DFT results

PET-OMat-S (machine-learned potential) run on intermetallic Ti₂Au₂AlIn [P4̄m2, #115] finished: shear modulus (VRH average) = 46.99 GPa, Hill-averaged Young's modulus = 122.8 GPa, elastic stiffness c11 = 174.4 GPa, elastic stiffness c12 = 60.09 GPa, elastic stiffness c13 = 83.03 GPa, elastic stiffness c33 = 153.3 GPa
SevenNet-l3i5 (machine-learned potential) run on barium nickel fluoride BaNiF₆ [R3̄m, #166], +3% biaxial strain in the (0001) plane finished: V/N = 14.7 Å^3/atom
mBEEF run on Al₃As₅BIn [R3m, #160], +1.5% shear strain between [11-20] and [1-100] (remark: doubtful: the k-mesh, or the interpolation on it, may be too coarse) finished: strain energy Es = 0.566 meV/atom, σ_shear = 0.600 GPa
QSGW run on CS₂ [Cmce, #64], at 4 GPa finished: computed smallest valence-to-conduction band gap at the same k-point = 4.527 eV
r²SCAN+D3(BJ) run on zinc-blende ZnSe [F-43m], +1.2% shear strain between [110] and [001] finished: computed smallest valence-to-conduction band gap at the same k-point = 1.762 eV [observed: unstrained ZnSe (F-43m): band gap 2.7 eV (bulk)]
PBEsol run on WMoS3Te, sheet, +1.6% biaxial strain in its plane finished: hole effective mass (harmonic mean over directions) = 3.024 m_e, strain energy Es = 6.918 meV/atom, mean in-plane 2D stress (positive = tensile) = 2.359 N/m
r²SCAN+D3(BJ) run on 1T-S₂Ta, -2.25% uniaxial strain along [11-20] finished: mean lateral strain ε_lat = 0.484 %
PBEsol run on barium vanadium manganese phosphide BaVMnP₂ [I4̄m2, #119], -2.25% biaxial strain in the (001) plane finished: net magnetic moment μ = 0.18 Bohr magnetons per atom